Computed values

| Formula | Symmetry | Case | Theory | Remark | Result |
|---|---|---|---|---|---|
| Ba2 O6 Ti1 Zr1 | Fm3̄m | -1.5% strain along [110], no Poisson relaxation | AM05 | doubtful | hole eff. mass (directional harmonic avg.) 1.144 m0 |
| Br2 Cd1 O2 Zr1 | P4mm | lattice fixed to that of PbZrO₂Br₂ | PBE+rVV10L | - | hole eff. mass (directional harmonic avg.) 1.638 m0 |
| Mg1 O2 Zn1 | Pmc2₁ | -0.8% uniaxial strain parallel to [100] | r2SCAN meta-GGA | doubtful | hole eff. mass (directional harmonic avg.) 1.168 m0 |
| PbFCl-type bismuthyl bromide | - | +0.75% uniaxial strain parallel to [100] | r2SCAN+D4 | doubtful | hole eff. mass (directional harmonic avg.) 1.025 m0 |
| BiSbS3 | C2 | - | GGA-PBE | - | hole eff. mass (directional harmonic avg.) 1.068 m0 |
| Ni1 O3 Sb1 | R3 | - | PBE+U | - | hole eff. mass (directional harmonic avg.) 2.008 m0; maximum site-projected spin moment 1.789 μ_B |
| Al2 Hf1 O6 Sr1 | P4/mmm | - | r2SCAN meta-GGA | doubtful | hole eff. mass (directional harmonic avg.) 0.852 m0 |
| Al3 B1 Ga2 N6 | P31m | - | revPBE | - | hole eff. mass (directional harmonic avg.) 0.592 m0 |
| Ag1 Au1 S1 | Cmcm | - | PBE+D3(BJ) | - | hole eff. mass (directional harmonic avg.) 0.129 m0; G_VRH 13.61 GPa; Hill-averaged Young's modulus 36.99 GPa; νH 0.359; vL (polycrystal) 2.557 km s⁻¹ |
| Ba1 O6 Pb1 Zr2 | P4/mmm | -4.5% uniaxial strain parallel to [110] | GLLB-SC | doubtful | hole eff. mass (directional harmonic avg.) 1.643 m0 |
| Ga1 N3 Y2 | P3m1 | - | GGA-PBEsol | - | hole eff. mass (directional harmonic avg.) 2.271 m0 |
| Ag2 Br1 Cl3 Li2 | Pmm2 | - | GGA-PBE | - | hole eff. mass (directional harmonic avg.) 0.989 m0 |
| Bi1 Li1 O6 Sn2 | R3 | - | GGA-PBEsol | - | hole eff. mass (directional harmonic avg.) 1.666 m0 |
| Cd4 Se1 Te3 | P3m1 | -1% equibiaxial strain in (0001) | PW91 | - | hole eff. mass (directional harmonic avg.) 0.132 m0 |
| N5 Nb3 | Cmcm | +3.6% uniaxial strain parallel to [100] | GGA-PBE | - | hole eff. mass (directional harmonic avg.) 0.636 m0; E_strain 11.03 meV/atom; uniaxial stress (+ tensile, − compressive) 7.880 GPa |
| Al2 N6 Sc3 Y1 | Cm | - | GGA-PBE | - | hole eff. mass (directional harmonic avg.) 0.664 m0 |